Simulation summary

According to r2SCAN on HSE06 geometries, the Ni_Ti defect in rutile (titanium(IV) oxide) (charge -1, spin 1/2, about C2h symmetry, nucleus: O with 2 Ti at 1.87 Å and 1 Ni at 2.05 Å, 2.05 Å from the atom with the most spin, mean of 2 alike) has a ¹⁷O CQ of -2.43 MHz and a Voronoi spin population of the atom of 0.054 electrons.

According to HSE06, Hf on Si's site next to Hf on Si's site in α-quartz SiO2 (P3221) (charge +1, spin 1/2, about C1 symmetry, nucleus: Hf with 6 O at 1.90 to 2.84 Å, part of the defect, 2.14 Å from the atom with the most spin) (remark: the isotropic part lacks core polarization) has a ¹⁷⁷Hf principal hyperfine coupling constant (smallest in magnitude) of -28.8 MHz, a ¹⁷⁷Hf HFC principal value Aii (second largest in magnitude) of -29.4 MHz and a ¹⁷⁷Hf HFC principal value Aii (greatest in magnitude) of -30.2 MHz.

According to rev-vdW-DF2, gaseous Ti(C18H15As)2Cl4 (C18H15As has SMILES c1ccc([As](c2ccccc2)c2ccccc2)cc1) (from the crystal with space group P-1, 1 formula unit per primitive cell, an ordered model of a disordered crystal) has a dipole moment of 0.41 D, a lowest normal-mode frequency (harmonic) of 6 cm-1, an average Ti–Cl bond length of 2.290 angstrom and an average Ti–As bond length of 2.744 angstrom.

At the r2SCAN level, Pca2₁ ZrO2 with La on 12.5% and Mo on 6.25% of the cation sites (unstressed, disorder represented by a single Zr26La4Mo2O64 quasirandom cell) (remark: not checked against measurements) shows a lattice constant a of 5.383 angstrom, a lattice constant b of 5.157 angstrom and a unit-cell parameter c of 5.174 angstrom.

According to r2SCAN, Si_Zr-Hf_Zr in monoclinic zirconium(IV) oxide (defect charge 0, C1 point symmetry) (remark: the structure may be metastable in r2SCAN) has an average Si–O bond length over 3 bonds to the defect Si of 1.656 angstrom and a total spin magnetic moment of 0 μB.

At the r2SCAN level, the Mo_Ga defect in zinc-blende gallium monoarsenide (most favourable atomic arrangement for each defect charge) (remark: the spin is unsure) shows an Ω_rel at q = 0 of 3.0 Å3, a lower bound over defect orientations of the formation energy change per unit tensile biaxial strain in the (001) plane, defect charge 0 of -23 meV/%, a largest (most positive or least negative) strain derivative of the formation energy among defect orientations, (001) biaxial tension, q = 0 of 0 meV/%, a dE_f/dε for uniaxial stress ∥ [110] (ε > 0 in tension, q = 0, min. over orientations) of -12 meV/% and a maximum ∂E_form/∂ε over orientations, uniaxial tension along [110] with lateral relaxation, charge state 0 of 0 meV/%.

At the r2SCAN level, Pca2₁ ZrO2 with Sr on 6.25% and Ta on 12.5% of the cation sites (no applied stress, random alloy modelled by one Zr26Ta4Sr2O64 SQS, single-domain, axis convention: 1 the longest axis, 3 parallel to P on the fluorite-referenced branch) (remark: not checked against measurements) shows an elastic modulus C11 of 270 GPa, an elastic modulus C22 of 356 GPa, an elastic modulus C33 of 366 GPa, an elastic modulus C23 of 123 GPa, an elastic modulus C13 of 83 GPa and an elastic modulus C12 of 105 GPa.

At the ωB97X-D3(BJ) level, the gas-phase silylation NiCp(NO) + SiH4 → Ni(SiH3)(NO) + CpH (remark: spin-contaminated) shows a length of the reacting Ni–C bond in the first reactant of 2.14 angstrom, a Mayer bond order of the reacting Ni-C bond in the first reactant of 1.74 and a Hirshfeld stockholder charge of the first reactant's nickel atom of 0.17 e.

At the DD-PBE0 on HSE06 geometries level, V_O-F_O in orthorhombic hafnium(IV) oxide (Pca21) (charge 0, spin 1/2, on the O site with 3 Hf at a mean 2.10 Å and the O site with 4 Hf at a mean 2.18 Å, about C1 symmetry, nucleus: Hf with 6 O at 2.06 to 2.22 Å, 3.25 Å from the atom with the most spin) (remark: the electron may be partly the host's own) shows a Voronoi spin population of the atom of 0.116 electrons.

According to HSE06 on r2SCAN+rVV10 geometries, AlN, layered hexagonal, buckling suppressed by constraint, cation-site dopants Mg (16.7%) and Si (16.7%) (Al32Mg8Si8N48 SQS supercell, one configuration, coherent with wurtzite (0001) at +3% biaxial strain) (remark: this method missed its lab check) has a computed band gap (counting any defect levels) of 4.22 eV.

At the r2SCAN level, an O atom (of a hydroxyl; neighbours Zn at 2.11 Å (which has 4 O), In at 2.17 Å (5 O), In at 2.34 Å (6 O); H at 0.980 Å; 0.98 Å from the defect) at interstitial H (charge +1; as a hydroxyl; nearest metals Zn at 2.4 Å, In at 2.5 Å, Zn at 2.7 Å, In at 2.8 Å and Ga at 2.8 Å) in amorphous 3:1:2 indium-gallium-zinc oxide (remark: such values missed their lab check; a learned potential made the glass) shows a ¹⁷O quadrupolar coupling constant C_Q of -5.56 MHz and a quadrupolar asymmetry parameter ηQ of 0.69.

At the rev-vdW-DF2 level, HI on the (110) surface of molybdenum precovered with 1.8 CH2CHCHCH2 species per nm² (A = 1.12 nm²) (remark: the layer has a lower arrangement that the search missed) shows a sum of net atomic Bader charges over the adsorbate of -0.23 e, a change in surface work function after adsorption of -0.11 eV and a highest adsorbate normal-mode frequency (harmonic approximation) of 1246 cm-1.

According to r2SCAN ΔSCF, an In atom (with a share of the trapped electrons; neighbours O at 2.21, 2.23, 2.27 and 2.42 Å; nearest metal Zn at 2.75 Å; 1.99 Å from the defect) at an O vacancy holding one H (charge -1; as H on metal; the missing O was bonded to 1 In and 3 Zn; nearest metals Zn at 1.3 Å, In at 2.0 Å, Zn at 2.1 Å, Zn at 2.3 Å and Zn at 3.1 Å) in non-crystalline In-Zn oxide of metal composition In:Zn = 1:3 (remark: not checked against measurements; a learned potential made the glass; it may ionize in a larger cell; metals trap two of the electrons, and in HSE06 such forms are almost never as stable as charge +1; without the cell's charged background, about 0.2 eV higher per unit of positive charge) has an In 3d XPS binding energy shift vs. the mean over In atoms in the defect-free film of -0.25 eV.

At the HISS level, an O vacancy with 2 N in place of 2 O beside it near the interface of amorphous HfO2 on amorphous In2O3 (1.0 Å into the amorphous HfO2 from interface 1) (remark: one site in one model; shallow levels aren't counted; involves a charge at which two N have bonded as N2 or its anion; the defect moves or rebonds away from this site; its depth differs with its charge) shows a stable charge state at the a-In2O3 VBM of 6 e and a stable charge q with the Fermi energy at the amorphous In2O3 conduction-band edge of 5 e.

According to r2SCAN, the Cl-doped (11-23)[1-100] symmetric tilt GB in hcp Ru (area per solute atom of 0.83 nm²) (remark: only its sign was checked against measurements; the host has moments that may be an artifact) has a Rice-Wang change in cleavage work per impurity atom (negative when embrittling), impurity at its minimum-energy site on either cleaved surface of -4.47 eV and an areal change in separation energy caused by the solute, for the most favorable site on either fracture surface of -0.87 J/m2.

According to binary-encounter-Bethe (BEB) theory on G0W0 levels//ωB97X-D3(BJ), gaseous AuF2 (name: gold difluoride) (remark: not checked against measurements) has a peak value of the total electron ionisation cross-section Q_ion of 8.01 Å² and an electron energy at the peak of the ionisation cross section of 101 eV.

At the DD-RSH-CAM level, the S_As defect in cubic ordered In0.25Al0.75As (P-43m) (ordered alloy) (remark: this method missed its lab check) shows an ε(1+/1−) − Ev of 2.14 eV and an Ec − ε(1+/1−) of 0.12 eV.

According to r2SCAN+rVV10, a free-standing α-PbO2-type (Pbcn) GeO2(110) slab with 2 cation layers (pristine surface, indexed using lattice parameters 4.3, 5.3 and 4.8 Å) (remark: this method missed its lab check) has a Δd_1,2/d_bulk (cation layers counted from the surface, average of both surfaces) of -2.2 %.

At the RPBE level, diffusion of the pair of substitutional Nb and a vacancy on Ni sites along the Σ3 (112)[1-10] symmetric tilt grain boundary in CsCl-type NiAl (remark: not checked against measurements) shows a segregation energy referenced to the identical defect in bulk NiAl (negative values favor segregation) of -0.75 eV.

At the r2SCAN level, a Ga atom (bonded to 4 O; 3.97 Å from the defect) at interstitial H (charge -1; as a hydroxyl; nearest metals Zn at 2.5 Å, Zn at 2.6 Å, Zn at 2.7 Å, Zn at 2.8 Å and Zn at 2.9 Å) in non-crystalline Ga-Zn oxide of metal composition Ga:Zn = 1:5 (remark: such values missed their lab check; a learned potential made the glass; metals trap two of the electrons, and in HSE06 such forms are almost never as stable as charge +1; includes a lasting rearrangement of the glass) shows a ⁷¹Ga quadrupole coupling constant (C_Q) of 20.3 MHz and a quadrupolar asymmetry parameter ηQ of 0.58.

According to r2SCAN molecular dynamics, one impact of a neutral 5 eV H atom on restructured form of amorphous Al2O3 with F (0° off-normal, 0 K slab, initial line of flight 1.32 Å from F (0.7 Å above z = 0) and 1.45 Å from Al (0.5 Å below), depth z positive into the slab from the outermost host atom) (remark: one trajectory, not a mean; a learned potential made the glass) has a projectile depth in the 13.6 fs snapshot of 0.42 angstrom, a projectile depth in the 14.8 fs snapshot of 0.59 angstrom, a projectile depth in the 19.1 fs snapshot of 0.76 angstrom, a projectile depth in the 23.7 fs snapshot of 0.73 angstrom, a projectile depth in the 32.5 fs snapshot of -0.28 angstrom and a projectile depth in the 37.2 fs snapshot of -1.45 angstrom.

According to LAK on r2SCAN geometries, an O atom (bonded to 2 Ga; to 1 In and 2 Ga without the defect; 1.87 Å from the defect) at an O vacancy with one H 4.3 Å away (charge -1; as H on metal; the missing O was bonded to 1 In and 2 Ga; the metals nearest to the vacant site are Ga at 1.6 Å, Ga at 1.7 Å, In at 1.8 Å, Ga at 2.7 Å and Ga at 4.2 Å) in non-crystalline In-Ga oxide of metal composition In:Ga = 1:1 (remark: such values missed their lab check; a learned potential made the glass; metals trap two of the electrons, and in HSE06 such forms are almost never as stable as charge +1) has a ¹⁷O quadrupolar coupling constant C_Q of -4.64 MHz.

According to r2SCAN on r2SCAN+rVV10 geometries, one Xe atom in SiBCN (amorphous, 8 at% H, model formula Si28B24N54C8H10) (lowest-energy solute site in one amorphous cell, centred 3 Å from the nearest atom of the solute-free host, minimum solute–host separation r(Xe–H) = 3.03 Å) (remark: not checked against measurements; the glass is a bond-switching model) has an insertion energy (from the gas phase, negative when bound) of 0.22 eV.

At the transition-state theory on RPBE with r2SCAN+rVV10's prefactor level, a lone Ti adatom at a step of Ir(100) whose edge runs along a close-packed row (remark: the same calculation in r2SCAN+rVV10 missed its lab check on barriers) shows a step-down hop rate per path at 25 °C of 5.3e-12 s⁻¹, a step-down hop rate per path at 100 °C of 3.2e-07 s⁻¹, a step-down hop rate per path at 250 °C of 0.092 s⁻¹ and a step-down hop rate per path at 400 °C of 97 s⁻¹.

At the r2SCAN+rVV10 on rev-vdW-DF2 geometries level, an ordered monolayer of the carboxylic acid C13H23F3O2 (R-COOH → RCOO* + H*, R = 12,12,12-trifluorododecyl, H* on a surface anion) on bare AlN(10-10) surface (remark: this kind of calculation missed its lab check) shows a most favourable monolayer density in terms of energy per molecule (of 2.59, 3.24 and 4.32) of 3.24 molecules/nm².

According to LAK on r2SCAN geometries, an O atom (bonded to 3 Ga; 3.91 Å from the defect) at interstitial H (charge +1; as a hydroxyl; nearest metals Zn at 2.4 Å, Ga at 2.5 Å, Ga at 2.5 Å, In at 2.7 Å and In at 2.8 Å) in amorphous 1:4:1 indium-gallium-zinc oxide (remark: such values missed their lab check; a learned potential made the glass; the sign means little, as η is near 1) has a ¹⁷O quadrupolar coupling constant C_Q of 2.72 MHz.

At the RPBE on rescaled rev-vdW-DF2 geometries level, Zr-doped Ta(110) (one substitutional dopant, site 4.6 Å below the surface) (remark: the same calculation in rev-vdW-DF2 missed its lab check on pure metals) shows a Zr-for-Ta substitution energy vs. solid zirconium and tantalum of 0.51 eV.

According to ωB97X-D3(BJ), an intermediate of the gas-phase oxidative addition Mo(C6H6)(CO)2 + CH4 → MoH(C6H6)(CH3)(CO)2 (singlet, with both the old and the new bonds, off the path) has a scissile C–H bond distance of 1.12 angstrom, a Mayer bond order of the C–H bond broken in the reaction of 0.89, a distance between the Mo and C atoms that become bonded in the reaction of 2.67 angstrom, a Mayer bond order (MBO) of the Mo–C bond created during the reaction of 0.21, a distance between the Mo and H atoms that become bonded in the reaction of 2.16 angstrom and a Mayer bond order (MBO) of the Mo–H bond created during the reaction of 0.10.

According to r2SCAN+rVV10, Br/W(110) with 3.5 Br atoms nm⁻² adsorbed on the originally clean surface (cell area 0.85 nm²) has a mean net atomic charge (Bader) before modification, surface W that gains 1 added Br neighbours of -0.07 e, a mean net atomic charge (Bader) after modification, surface W with 1 added Br neighbors of 0.10 e, an initial mean bond distance to back-bonded W neighbours, intact bonds, for surface W that takes up 1 added Br of 2.717 angstrom and an avg. W-W back bond length, modified surface, intact bonds, surface W with 1 added Br of 2.729 angstrom.

According to r2SCAN, an In atom (bonded to 5 O; 3.19 Å from the defect) (the lower in shift of 2 such) at interstitial H (charge +1; as a hydroxyl; nearest metals In at 2.5 Å, In at 2.6 Å, In at 2.7 Å, In at 2.8 Å and In at 3.2 Å) in non-crystalline In-Zn oxide of metal composition In:Zn = 5:1 (remark: not checked against measurements; a learned potential made the glass; without the cell's charged background, about 0.2 eV higher per unit of positive charge; with the core hole its sign may differ) has an In 1s BE shift (initial state only) vs. mean In BE of the defect-free film of -0.01 eV and a change in the atom's initial-state In 1s binding energy on introducing the defect of -0.02 eV.

At the r2SCAN on HSE06 geometries level, the Rh_Mg defect in rock-salt magnesium monoxide (charge 0, spin 1/2, about D4h symmetry, nucleus: Mg with 6 O at 1.98 to 2.12 Å, 4.26 Å from the atom with the most spin, mean of 2 alike) (remark: the isotropic part lacks core polarization) shows an isotropic HFCC of magnesium-25 of -5.21 MHz and a ²⁵Mg axial hyperfine parameter b (A∥ = a + 2b) of -0.47 MHz.

According to harmonic transition-state theory on rev-vdW-DF2, the reaction Rh(EtCp)(cod)* → Rh(cyclo[C(CHCH3)CHCHCHCH])(cod)* + H* on Rh(211) precovered with 7.9 O per nm² (1.78 nm² cell, cod: 1,5-cyclooctadiene) (remark: this method missed its lab check on clean surfaces' barriers; the barrier may be too high, as the path starts above the reactants' lowest state; the surface itself rearranges; the layer rearranges into a higher form than its reference, and a lower one may exist; may be too fast, as any rise to the separated fragments isn't counted) has a log10 of the forward rate coefficient in s⁻¹ at 200 °C of -1.4, a log10 of the forward rate coefficient in s⁻¹ at 300 °C of 1.1 and a log10 of the forward rate coefficient in s⁻¹ at 400 °C of 2.8.